Simulation summary

Co7Cu7Ru2 (space group P3m1, no. 156) by PBEsol+DMFT → maximum dynamically screened moment of a d shell in the paramagnetic state 1.078 μB, largest instantaneous d-electron local moment 1.693 μB
NiO4Te (space group Imma, no. 74), neutral interstitial Li atom, 24-site supercell by PBEsol+DMFT (remark: not the ground state) → maximum dynamically screened moment of a d shell in the paramagnetic state 1.882 μB, largest instantaneous d-electron local moment 1.919 μB
DyGe2Ni2 (space group I4/mmm, no. 139) by PBEsol+DMFT → maximum dynamically screened moment of a d shell in the paramagnetic state 0.078 μB, largest instantaneous d-electron local moment 0.988 μB, ratio of the quasiparticle effective mass to the band mass 1.216
AuCo3Sn2 (space group P-3m1, no. 164), (10-10) surface plane, t_film = 11.2 Å by PBEsol+DMFT → maximum dynamically screened moment of a d shell in the paramagnetic state 1.256 μB, largest instantaneous d-electron local moment 1.712 μB, ratio of the quasiparticle effective mass to the band mass 2.642
weberite-type Ag2AlCoF7, substitutional Cl on the F site (next to 2 Co), on 1 of 28 sublattice sites by PBEsol+DMFT → maximum dynamically screened moment of a d shell in the paramagnetic state 2.938 μB, largest instantaneous d-electron local moment 2.949 μB
Ba2CuO4Zn (space group P4/mmm, no. 123) by PBEsol+DMFT → maximum dynamically screened moment of a d shell in the paramagnetic state 0.550 μB, largest instantaneous d-electron local moment 0.871 μB
CMo3N3Ta3 (space group P4mm, no. 99), substitutional W on the Mo site (next to 2 N), on 1 of 12 sublattice sites by PBEsol+DMFT → maximum dynamically screened moment of a d shell in the paramagnetic state 0.156 μB, largest instantaneous d-electron local moment 1.735 μB
GeNi3PtSi3 (space group R3, no. 146), substitutional Al on the Ge site, on 1 of 4 sublattice sites by PBEsol+DMFT → maximum dynamically screened moment of a d shell in the paramagnetic state 0.038 μB, largest instantaneous d-electron local moment 0.963 μB
MnRu2W (space group Fm-3m, no. 225) by PBEsol+DMFT → maximum dynamically screened moment of a d shell in the paramagnetic state 3.739 μB, largest instantaneous d-electron local moment 3.872 μB
Cr2Rh3Pt4 (space group C2/m) by PBEsol+DMFT (remark: not the ground state) → maximum dynamically screened moment of a d shell in the paramagnetic state 2.727 μB, largest instantaneous d-electron local moment 3.246 μB
Mn3Pd4Zn (space group I4/mmm, no. 139) by PBEsol+DMFT → maximum dynamically screened moment of a d shell in the paramagnetic state 3.957 μB, largest instantaneous d-electron local moment 4.039 μB
L12 Fe3Pt (space group Pm-3m), Sb substituting for Pt, 1 in 8 by PBEsol+DMFT → maximum dynamically screened moment of a d shell in the paramagnetic state 1.884 μB, largest instantaneous d-electron local moment 2.444 μB
MgCr2Te4 (space group I41/amd), Zn substituting for Cr, 1 in 8 by PBEsol+DMFT → maximum dynamically screened moment of a d shell in the paramagnetic state 3.360 μB, largest instantaneous d-electron local moment 3.561 μB
MnFeAs (space group F-43m), (110) surface, 5.7 Å film by PBEsol+DMFT → maximum dynamically screened moment of a d shell in the paramagnetic state 3.257 μB, largest instantaneous d-electron local moment 3.478 μB
L12 Fe3Ga by PBEsol+DMFT → maximum dynamically screened moment of a d shell in the paramagnetic state 1.777 μB, largest instantaneous d-electron local moment 2.324 μB
NaMoTl2F6 (space group Fm-3m) by PBEsol+DMFT → maximum dynamically screened moment of a d shell in the paramagnetic state 2.852 μB, largest instantaneous d-electron local moment 2.951 μB
BaTa3NbO6 (space group Pmmm) by PBEsol+DMFT → maximum dynamically screened moment of a d shell in the paramagnetic state 0.023 μB, largest instantaneous d-electron local moment 1.530 μB, ratio of the quasiparticle effective mass to the band mass 1.012
CoMoNi (space group P3m1, no. 156), (11-20) surface plane, t_film = 5.2 Å by PBEsol+DMFT → maximum dynamically screened moment of a d shell in the paramagnetic state 0.748 μB, largest instantaneous d-electron local moment 1.830 μB, ratio of the quasiparticle effective mass to the band mass 1.819
Pd4AgSn (space group C2/m) by PBEsol+DMFT → maximum dynamically screened moment of a d shell in the paramagnetic state 0.015 μB, largest instantaneous d-electron local moment 0.641 μB, ratio of the quasiparticle effective mass to the band mass 1.030
Ni8Sb (space group I4/mmm, no. 139), (110) surface plane, t_film = 10.6 Å by PBEsol+DMFT → maximum dynamically screened moment of a d shell in the paramagnetic state 0.450 μB, largest instantaneous d-electron local moment 1.017 μB, ratio of the quasiparticle effective mass to the band mass 2.257
MoO6TiV (space group P4_2nm, no. 102), (100) surface plane, t_film = 4.7 Å by PBEsol+DMFT → maximum dynamically screened moment of a d shell in the paramagnetic state 1.273 μB, largest instantaneous d-electron local moment 1.872 μB, ratio of the quasiparticle effective mass to the band mass 3.386
CrIr5 (space group Amm2) by PBEsol+DMFT → maximum dynamically screened moment of a d shell in the paramagnetic state 0.344 μB, largest instantaneous d-electron local moment 2.060 μB, ratio of the quasiparticle effective mass to the band mass 1.094
Al4CoNi2Ru (space group P4/mmm, no. 123) by PBEsol+DMFT → maximum dynamically screened moment of a d shell in the paramagnetic state 0.336 μB, largest instantaneous d-electron local moment 1.345 μB
AgF4Fe (space group Cmcm, no. 63) by PBEsol+DMFT (remark: not the ground state) → maximum dynamically screened moment of a d shell in the paramagnetic state 4.824 μB, largest instantaneous d-electron local moment 4.840 μB
Cl6CsInV (space group P312, no. 149) by PBEsol+DMFT (remark: not the ground state) → maximum dynamically screened moment of a d shell in the paramagnetic state 2.969 μB, largest instantaneous d-electron local moment 3.053 μB
K2O2Pd (space group Cmc2_1, no. 36) by PBEsol+DMFT → maximum dynamically screened moment of a d shell in the paramagnetic state 0.000 μB, largest instantaneous d-electron local moment 0.828 μB
Heusler Co2MnSi, substitutional Ru on the Mn site, on 1 of 8 sublattice sites by PBEsol+DMFT → maximum dynamically screened moment of a d shell in the paramagnetic state 3.331 μB, largest instantaneous d-electron local moment 3.527 μB
NiAs-type AlAs, substitutional vanadium on the Al site, on 1 of 36 sublattice sites by PBEsol+DMFT → maximum dynamically screened moment of a d shell in the paramagnetic state 2.260 μB, largest instantaneous d-electron local moment 2.646 μB
BaF8Sn2V (space group P-1, no. 2), (010) surface plane, t_film = 11.0 Å by PBEsol+DMFT → maximum dynamically screened moment of a d shell in the paramagnetic state 2.960 μB, largest instantaneous d-electron local moment 2.998 μB
Co2Pt4Ni3 (space group C2/m) by PBEsol+DMFT → maximum dynamically screened moment of a d shell in the paramagnetic state 1.470 μB, largest instantaneous d-electron local moment 1.859 μB, ratio of the quasiparticle effective mass to the band mass 2.759
Fe4TaZn (space group F-43m, no. 216), substitutional Mo on the Ta site, on 1 of 4 sublattice sites by PBEsol+DMFT → maximum dynamically screened moment of a d shell in the paramagnetic state 0.986 μB, largest instantaneous d-electron local moment 2.002 μB
Al3Co2 (space group I4/mmm, no. 139), neutral Co vacancy, 25-site supercell by PBEsol+DMFT → maximum dynamically screened moment of a d shell in the paramagnetic state 0.320 μB, largest instantaneous d-electron local moment 1.336 μB